First-principles data

Task: estimate the G0W0 from HSE06 with spin-orbit coupling result for ZnGe₂Sb₂ (C2/m) (start: HSE06).
Answer: class margin from G₀W₀ quasiparticle energies 0.27 eV, E_inv (G0W0, negative for inverted bands) -0.27 eV and lasting inversion energy from one-shot GW -0.27 eV

Q: What does r2SCAN+DMFT at 600 K with a fixed double counting, paramagnetic give for Ti8C3N2 (C2/m)?
A: The band gap of the paramagnetic state from DMFT is 0.0 eV and the m*/m_band (DMFT) is 1.15.

Q: What does diffusion Monte Carlo on cohesion (with LDA's fixed nodes) give for LiBe₄P₃ (R3̄m)?
A: The atomisation energy per atom calculated with diffusion QMC is 3.57 eV/atom.

Q: What does r2SCAN+rVV10 give for MgAl₂S₄ (Pmmn) (spin polarisation off)?
A: The formation energy from the elements is -1.37 eV/atom.

Q: What does DFT (r2SCAN) give for a (331) slab of Mg₃Co₂Ru (Fd3̄m)?
A: The γ_surf is 1.41 J/m².

Task: estimate the HSEsol result for Sr₃CaH₆F₂ (F4̄3m).
Answer: calculated band gap 2.97 eV

Task: estimate the DFT (r2SCAN) result for Fe₅Ga (Cmmm).
Answer: bulk modulus 152 GPa

Task: estimate the DFT (r2SCAN) result for GeSi₂O₂ (P4₂/mnm).
Answer: mass density 2.97 g/cc, decomposition energy (negative if stable) 286 meV atom⁻¹ and cohesive energy 5.31 eV/atom

Q: What does DFT (r2SCAN) give for Ti3Mo4C5 (R-3m)?
A: The net magnetization is 0.00 μB per atom.

Task: estimate the DFT (r2SCAN) result for TiIn2Sn (Pbam).
Answer: net magnetization 0.00 μB per atom

Task: estimate the r2SCAN+U, by a search for non-collinear orders result for Li₈Mn₃Ge₄O₁₅ (Cm).
Answer: total magnetization from a noncollinear calculation 0.00 μB per formula unit

Q: What does r2SCAN+rVV10 give for HgNbSe3 (P4/nmm)?
A: The formation energy from the elements is -0.43 eV/atom.

Q: What does DFT (r2SCAN) give for Mo₂N₃ (P6̄2m)?
A: The net magnetization is 0.00 μB per atom.

Task: estimate the DFT (r2SCAN) result for HfO₂ (P3̄m1) (spin polarisation off).
Answer: mass density 8.00 g/cc and cohesive energy 7.52 eV/atom
In experiments on HfO2 (monoclinic, P21/c), the cohesive energy is 7.81 eV per atom (atomization enthalpy at 298 K, thermochemical cycle). In experiments on HfO2 (phase not stated), the density is 10.108 g/cm³ (X-ray diffraction).

Q: What does DFT (r2SCAN) give for ZrTa₃Mn₄ (Im3̄m)?
A: The mass density is 12.22 g/cc, the decomposition energy (negative if stable) is 91 meV atom⁻¹ and the cohesive energy is 5.35 eV/atom.

Q: What does DFT (r2SCAN) give for NbSiO₄ (P2₁)?
A: The calculated band gap is 0.86 eV.

Task: estimate the r2SCAN+rVV10 result for AgAsSe₃ (P2₁).
Answer: formation energy from the elements 0.01 eV/atom

Q: What does DFT (r2SCAN) give for CaCoCrVSe6 (Cm)?
A: The mass density is 4.89 g/cc, the decomposition energy (negative if stable) is 71 meV atom⁻¹, the cohesive energy is 3.97 eV/atom and the N(EF) is 0.38 per eV per atom.

Q: What does DFT (r2SCAN) give for BaSnRuO₅ (R3̄m)?
A: The cell volume per atom is 12.8 A^3/atom.

Task: estimate the hybrid DFT (HSE06) result for Zr₉VO₂₀ (P1).
Answer: maximum local magnetic moment 0.78 μB, volume magnetization μ0M 0.03 T and E(lowest non-FM order) − E(FM) 0.0 meV per magnetic atom

Task: estimate the DFT (r2SCAN) result for SrYGaTe₄ (I4/mcm).
Answer: formation energy from the elements -1.12 eV/atom

Q: What does DFT (r2SCAN) give for NaFeS₂ (I4/mcm)?
A: The mass density is 3.05 g/cc and the cohesive energy is 3.78 eV/atom.

Q: What does DFT (r2SCAN) give for Ti5Mn8 (Cm)?
A: The maximum local magnetic moment is 3.38 μB, the volume magnetization μ0M is 0.13 T and the unsigned degree of spin polarisation at EF is 1 %.

Task: estimate the diffusion Monte Carlo on cohesion (with LDA's fixed nodes, against r2SCAN) result for cubic CsK₂Sb.
Answer: change in cohesive energy on going from DFT to diffusion QMC 0.07 eV/atom

Task: estimate the DFT (r2SCAN) result for ZnGa₂TiO₆ (R3̄m).
Answer: formation energy from the elements -2.23 eV/atom

Task: estimate the hybrid DFT (HSE06) result for Ti₃Pt₄Sb₄ (I4̄2m).
Answer: calculated direct gap Eg^dir 1.71 eV

Task: estimate the hybrid DFT (HSE06) result for infinite-layer SrCuO₂ (P4/mmm).
Answer: cell volume per atom 13.2 A^3/atom

Task: estimate the DFT (r2SCAN) result for VNiSb (P6₃/mmc).
Answer: cell volume per atom 15.2 A^3/atom

Q: What does DFT (r2SCAN) give for SrO₂ (R3̄)?
A: The formation energy from the elements is -1.90 eV/atom.
Experimentally, SrO2 (I4/mmm) has a formation enthalpy of -633.4 kJ/mol (298 K).

Task: estimate the r2SCAN+U result for ilmenite-type NiMnO₃.
Answer: mass density 5.67 g/cc and decomposition energy (negative if stable) -43 meV atom⁻¹

Q: What does DFT (r2SCAN) give for Si₄C₃NF (Pnma)?
A: The formation energy from the elements is -0.87 eV/atom.

Task: estimate the r2SCAN+U result for Ca₄Cu₂Fe₂O₉ (Pmc2₁).
Answer: maximum local magnetic moment 3.72 μB, volume magnetization μ0M 0.00 T and E(lowest non-FM order) − E(FM) -322 meV per magnetic atom